First-principles data

1. gas-phase dissociation Co(MeCp)(CO)⁺ → Co(CO) + MeCp⁺: ωB97M-V//ωB97X-D3(BJ) (remark: not checked against measurements; a ground state's spin is unsure; spin-contaminated) dissociation energy at 0 K 4.68 eV
2. amorphous SiO2 surface with an OH density of 4.1 nm⁻², reaction O-H* + HfCp(NMe2)3 → O-Hf(C5H5)(NMe2)2* + HNMe2 (HfCp(NMe2)3 = (cyclopentadienyl)tris(dimethylamido)hafnium) at a full inhibitor layer of trimethoxy(phenyl)silane (bound by SiPh(OMe)3 + H* → SiC8H11O2* + CH4O; 2.1 per nm²), supercell area 1.45 nm², p_gas = 10 Pa: transition-state theory on optB88-vdW//r2SCAN+rVV10 (remark: not checked against measurements; an unconfirmed saddle; one patch of a glass that a learned potential made; the slab has a lower form; with estimated vibrations) Arrhenius activation energy of the reaction from the adsorbed state (250 °C) 1.07 eV, log10 of the rate constant of the reaction from the adsorbed state in s⁻¹ (250 °C) -1.7, log10 of the reverse rate constant in s⁻¹ (250 °C) 10.6, log10 of the reaction probability per collision (250 °C) -12.2
3. hexagonal lanthanum sesquioxide in P-3m1, vacancy on the lanthanum sublattice (VLa), spin-1/2 center with charge -2, near-Cs symmetry: r2SCAN on HSE06 geometries (remark: this charge is never the stable one; the state is in doubt) net spin on all the La atoms -0.01 electrons, net spin on all the O atoms 1.01 electrons
4. bare NiSi(010), in the setting Pnma, whose b is the shortest axis, surface Ni atom (bonded to 4 Si, and to Cl of the adsorbate; 0.1 Å above the adsorbate-free surface's top heavy atom) beside intact adsorbed BCl3, coverage 0.89 per nm²: r2SCAN ΔSCF on r2SCAN+rVV10 geometries (remark: its lab check passed, but had no case like this; the thin slab distorts; the surface is metastable, as it has a lower form; its calibration, in a metal, may not carry over; at best metastable, as a reacted form is lower) core-level Ni 2p3/2 binding energy (from the Fermi level, calibrated to one measured line) 852.91 eV
5. gas-phase Br⁺ formation via e⁻ + AuBr → Au + Br⁺ + 2e⁻: B2GP-PLYP-D3(BJ)//ωB97X-D3(BJ) (remark: not checked against measurements; includes a large, rough spin-orbit shift) thermochemical threshold energy at 0 K 14.22 eV
6. Si dangling bond backed by three Si atoms near the interface of SiO2 on Si0.75Ge0.25(001) under strain to Si, 0.8 Å into the Si0.75Ge0.25 from interface 2, total charge -1, reaction: Si-H → H in one of that atom's back bonds: HISS + transition-state theory with a kT/h prefactor (remark: one path at one site in one model; a carrier stays in the bands, so the reacting atoms have another charge; the same calculation in HSE06 missed its lab check) log10 of the zero-point-corrected forward rate per second (at 125 °C) -10.4, log10 of the zero-point-corrected forward rate per second (at 400 °C) -0.6, log10 of the zero-point-corrected reverse rate per second (at 125 °C) 8.7, log10 of the zero-point-corrected reverse rate per second (at 400 °C) 10.6
7. amorphous Al2O3 surface with an OH density of 7.2 nm⁻², inhibitor layer of butyl(dimethylamino)dimethylsilane (bound by SiMe2(nBu)(NMe2) + H* → SiC6H15* + C2H7N), simulation cell cross-section 1.11 nm²: optB88-vdW//r2SCAN+rVV10 (remark: r2SCAN+rVV10 missed its lab check on layers' densities and losses; one patch of a glass that a learned potential made; the slab has a lower form) reaction energy per added molecule (from 0 to 0.9 per nm²) -1.49 eV, reaction energy per added molecule (from 0.9 to 1.8 per nm²) -1.46 eV, reaction energy per added molecule (from 1.8 to 2.7 per nm²) -1.08 eV, reaction energy per added molecule (from 2.7 to 3.6 per nm²) -0.34 eV
8. dissociation of adsorbed CH2CHCH into CHCHCH* and H* on Si-terminated t-MoSi2(112) (tetragonal): optB88-vdW//rev-vdW-DF2 (remark: the same calculation in rev-vdW-DF2 missed its lab check) activation barrier from the adsorbed reactant 1.36 eV